First-principles data

* Pd₅Se₄ [P2₁/c, monoclinic]: r2SCAN+rVV10 bulk modulus 117 GPa
* MnLi₂NaO₄ [Pmn2₁, orthorhombic]: r2SCAN+U bulk modulus 60 GPa
* Pt₈V [I4/mmm, tetragonal]: DFT-r2SCAN bulk modulus 272 GPa
* Al₆Fe₅ [I4/mmm, tetragonal]: DFT-r2SCAN bulk modulus 123 GPa
* FeHo₃B₇ [Cmcm, orthorhombic]: DFT-r2SCAN bulk modulus 177 GPa
* PdHoAs [Pnma, orthorhombic]: DFT-r2SCAN bulk modulus 119 GPa
* Zr₈Cr₈Ag₇LiS₃₂ [Fmm2, orthorhombic]: DFT-r2SCAN bulk modulus 77 GPa
* SnCa₂S₄ [Pnma, orthorhombic]: r2SCAN+rVV10 bulk modulus 44 GPa
* Lu₂CSe [R3̄m, rhombohedral]: DFT-r2SCAN bulk modulus 111 GPa
* Au₇CaBa₁₂ [R3̄, rhombohedral]: DFT-r2SCAN bulk modulus 16 GPa
* MgCdS2 [Pmc21]: r2SCAN+rVV10 bulk modulus 62 GPa
* Ga₃Ni₄Ge [R3, rhombohedral]: DFT-r2SCAN bulk modulus 164 GPa